r²SCAN gives interstitial O in amorphous In-Ga oxide (In:Ga = 1:5) (charge -1, with O bonded to Ga at 1.90 Å, Ga at 2.04 Å, Ga at 2.20 Å) (remark: a learned potential made the glass) an atoms-in-molecules (AIM) charge on that oxygen atom of -1.08 e.

HSE06 + Boltzmann transport with a constant mean free path predicts that NbSiAs (space group P4/nmm) (r2SCAN structure) (remark: not checked against measurements) has an orbital MR (B ⊥ I, Bλ = 100 T nm, three-axis average) of 6.5 %, an orbital MR (B ⊥ I, Bλ = 1000 T nm, three-axis average) of 180 %, a longitudinal orbital MR ratio [ρ(B) − ρ(0)]/ρ(0) at Bℓ = 100 T nm, three-axis mean of 2.6 % and a longitudinal orbital MR ratio [ρ(B) − ρ(0)]/ρ(0) at Bℓ = 1000 T nm, three-axis mean of 28 %.

r²SCAN predicts that an O vacancy in a stack of monoclinic HfO2(001) between Ti3AlC(001) electrodes (2.0 Å from the electrode's outer plane at interface 2, at a site bonded to 1 Al + 2 Hf, 7.5×10¹³ per cm²) (remark: one site in one model; only its sign was checked against measurements) has an electron barrier shift (positive for an increase in effective work function) of 0.09 eV.

RPBE + dilute-defect thermodynamics predicts that tantalum disilicide (TaSi2) (space group P6222) (0.2 at.% Ta-rich) (remark: the same calculation in r2SCAN missed its lab check on diffusion in compounds) has a Q_eff for basal-plane diffusion via Si vacancies at 300 °C, E_f + Em of 1.35 eV, an effective activation energy for diffusion in the basal plane via the Ta antisite-vacancy pair at 300 °C (formation + migration) of 2.24 eV and a Q_eff (E_f + Em) for diffusion via Si interstitials, ⊥ c, 300 °C of 5.39 eV.

r²SCAN predicts that Zn on Al's site in wurtzite AlN (space group P63mc) (net spin 2 μB at charge +1 and 1 μB at charge 0) (remark: one charge would lose its carrier to a band; from an extrapolated curve; such barriers missed their lab check, and real ones can be far lower) has an Eb (Marcus), hole capture, q = 0 of 0.17 eV.

CCSD(T)//ωB97X-D3(BJ) gives the bimolecular gas-phase exchange MoO2Cl2 + SiH(CH3)3 → MoH(O)2Cl + SiCl(CH3)3 (remark: not checked against measurements) a heat of reaction ΔH at 298 K of 16.0 kJ mol⁻¹.

r²SCAN+rVV10 gives Mg-doped tetragonal (P42/nmc) ZrO2 with Mg on 3.12% of cation sites and compensating vacancies on 1.56% of O sites (εxx = εyy = -3% referred to the polar phase's (001) plane, this phase's own lowest-energy orientation, one SQS realization, Zr31MgO63) (remark: this method missed its lab check) a total energy difference with respect to the Pca2_1 ferroelectric film of -19.8 meV per formula unit.

LAK on r²SCAN geometries predicts that a Zn atom (bonded to 4 O at 1.93 to 2.00 Å) in In-Ga-Zn oxide (amorphous, 4:2:3 metal atomic ratio) (defect-free quenched configuration #6) (remark: such values missed their lab check; a learned potential made the glass) has a ⁶⁷Zn quadrupolar coupling constant C_Q of 14.3 MHz.

B2GP-PLYP-D3(BJ)//ωB97X-D3(BJ) gives the gas-phase DEA channel In(NH2)3 + e⁻ → In(NH2)2 + NH2⁻ (remark: not checked against measurements) a thermochemical threshold at 0 K of 2.36 eV.

LAK on r²SCAN geometries gives an O atom (neighbours Ga at 1.83 Å (which has 4 O), Ga at 1.93 Å (5 O), Ga at 1.96 Å (4 O); 1.99 Å from the defect) at an O vacancy (charge +1; the missing O was bonded to 3 Ga; nearest metals Ga at 1.6 Å, Ga at 1.9 Å, Ga at 2.3 Å, Ga at 3.0 Å and Ga at 3.7 Å) in amorphous-phase Ga2O3 (remark: not checked against measurements; a learned potential made the glass; this form is never the stable one in HSE06) a one-third of the trace of the ¹⁷O hyperfine tensor of -68.2 MHz, a ¹⁷O hyperfine principal value (smallest in magnitude) of -58.1 MHz, an intermediate-magnitude ¹⁷O A-tensor principal component of -58.5 MHz and a principal ¹⁷O hyperfine coupling constant of largest magnitude of -88.1 MHz.

r²SCAN+rVV10//rev-vdW-DF2 gives the reaction CHCHC(C(C)(CH))CHCHC* → CHCHCCHCHC* + CHCC* on Ru(10-11) (remark: not checked against measurements) a reaction energy with each species adsorbed separately of -0.67 eV.

r²SCAN-D4//ωB97X-D3(BJ) predicts that gaseous Ta(O)H⁻ (doublet, anion of: hydridooxotantalum) has an Eel(quartet) − Eel(doublet) of 0.23 eV.

r²SCAN gives a Zn atom (bonded to 4 O at 1.90 to 2.00 Å) in amorphous In-Zn oxide (In:Zn = 1:1) (defect-free, quenched sample 4) (remark: such values missed their lab check; a learned potential made the glass) a ⁶⁷Zn quadrupolar coupling constant C_Q of -13.4 MHz and an EFG asymmetry parameter η of 0.75.

rev-vdW-DF2 predicts that (CH3)3SiN(CH3)2 adsorbed on bare Al(111) (not dissociated, surface concentration 0.91E14 cm-2) has a shortest N(adsorbate)-Al(surface) bond length of 2.25 Å.

LAK predicts that CaIn (space group I4/mmm) (r2SCAN-relaxed structure) has a mean Fermi velocity vF of 7.15 ×10⁵ m/s.

r²SCAN+rVV10 predicts that one Fe atom on free-standing monolayer 1H-MoS2 with O in place of both S atoms of one column (remark: not checked against measurements) has a barrier to cross the sheet from its landing position of 3.21 eV.

r²SCAN+rVV10 predicts that an unsupported (111) nanosheet comprising 5 cationic layers of m-HfO2 (P21/c) (NH groups replacing surface oxygen one for one, 4 per 49 Å² on each face) (remark: not checked against measurements) has a mean nearest-neighbor cation–anion distance in cation layer 1 from the surface (two-face average) of 2.135 Å, a mean nearest-neighbor cation–anion distance in cation layer 2 from the surface (two-face average) of 2.127 Å and a mean nearest-neighbor cation–anion distance in cation layer 3 from the surface (two-face average) of 2.124 Å.

ωB97M-V//ωB97X-D3(BJ) gives the gas-phase dissociative ionization e⁻ + ZrCl3(OEt) → ZrCl2(OEt) + Cl⁺ + 2 e⁻ (remark: not checked against measurements) a thermochemical threshold at 0 K of 17.97 eV.

r²SCAN gives the γ-line for a rigid shift of 1/6[11-2] on the (111) plane of elemental rhodium (Rh) (space group Fm-3m) (on the plane adjacent to an intrinsic stacking fault (twinning path)) (remark: not checked against measurements) an unstable stacking-fault energy with the perfect crystal as zero, atoms relaxed only normal to the slip plane of 648 mJ/m², a u_max/u_slip on the γ-line, with relaxation only perpendicular to the slip plane of 0.5, a maximum restoring stress, relaxation along the plane normal only of 8.20 GPa and a total fault energy after complete slip with respect to the perfect lattice (normal relaxation only) of 235 mJ/m².

HSE06 ΔSCF on r²SCAN geometries gives an interstitial C atom (C_i) in sapphire (aluminum(III) oxide) (charge 0, atom: Al with 5 O at 1.84 to 2.08 Å and 1 C at 1.91 Å, 1.9 Å from the defect) (remark: such values missed their lab check, which had only other elements) an Al 2p core-level shift (CLS) referenced to the ideal bulk crystal of -0.93 eV.

LC-ωPBE-D3(BJ)/SMD//B3LYP-D4 gives Ge(SiH3)(OH)2-H + HF (Ge-H cleavage in water, SiGe cluster model) (3 additional explicit water molecules, 1 M etchant, direct pathway without adduct formation) (remark: this method missed its lab check) a complexation free energy at 25 °C (reactant complex minus separated reactants) of 18.1 kJ mol⁻¹, a ΔG(separated reactants → TS) at 25 °C for Ge–H rupture accompanied by Ge–F formation and H transfer of 121.1 kJ mol⁻¹ and a free energy of the product complex with respect to the isolated reactants at 25 °C of -8.5 kJ mol⁻¹.

collision theory for hard spheres 5 Å across gives the bimolecular gas-phase exchange ReCl5 + AlH3 → ReHCl4 + AlH2Cl (remark: not checked against measurements; no saddle was found, and the real rate may be far lower; the pair may be trapped as a complex) an upper bound on log10 k_HPL at 100 °C (k in cm³/molecule/s) of -9.4, an upper bound on log10 k_HPL at 200 °C (k in cm³/molecule/s) of -9.3, an upper bound on log10 k_HPL at 300 °C (k in cm³/molecule/s) of -9.3 and an upper bound on log10 k_HPL at 400 °C (k in cm³/molecule/s) of -9.2.

PBEsol predicts that Nd-doped polar orthorhombic HfO2 (Pca2₁) with Nd on 6.25% of cation sites and charge-compensating vacancies on 1.56% of O sites (stress-free, Hf30Nd2O63 SQS supercell, one configuration) has a one third of the trace of the static dielectric tensor at fixed strain of 22.9, a static dielectric tensor component ε11 at fixed strain, with 1 along the long axis a of 20.4, an ε22^S (static) of 24.7 and a static dielectric constant along the polar c axis at fixed strain of 23.7.

PBEsol gives perovskite CaZrO3 ((001) film at 0% biaxial strain, space group Pnma) (remark: not checked against measurements) a lowest zone-centre optical mode frequency (20-atom cell, LO–TO splitting neglected) of 86 cm^-1 and a frequency of the highest zone-center optical mode (20 atoms per cell, no LO/TO splitting) of 760 cm^-1.